Au8Ag, (110) film, about 12 Å thick ({100} on the underlying cubic axes) by HSE => WF 4.92 eV
W2N3, isolated sheet by BEEF-vdW => WF 7.24 eV